BaScSn [No. 129] by r2SCAN+rVV10 => largest atom-resolved magnetic moment 0.46 μB, magnetic polarization J 0.00 T, abs(P(EF)) 0.00 %, magnetic energy difference ΔE = E_other − EFM (lowest-energy other order) -6 meV per magnetic atom
ThCoGe2 [No. 63] by DFT-r2SCAN (remark: the magnetic order is undecided) => largest atom-resolved magnetic moment 1.06 μB, magnetic polarization J 0.14 T, abs(P(EF)) 24 %, magnetic energy difference ΔE = E_other − EFM (lowest-energy other order) 1 meV per magnetic atom
Ac4FeGa3O12 [No. 167] by r2SCAN+U => largest atom-resolved magnetic moment 3.98 μB, magnetic polarization J 0.00 T, magnetic energy difference ΔE = E_other − EFM (lowest-energy other order) -2 meV per magnetic atom
Tm6Ni13Zn3 [No. 166] by DFT-r2SCAN (remark: 4f moments left out; the magnetic order is undecided) => largest atom-resolved magnetic moment 0.41 μB, magnetic polarization J 0.03 T, abs(P(EF)) 16 %, magnetic energy difference ΔE = E_other − EFM (lowest-energy other order) 0.0 meV per magnetic atom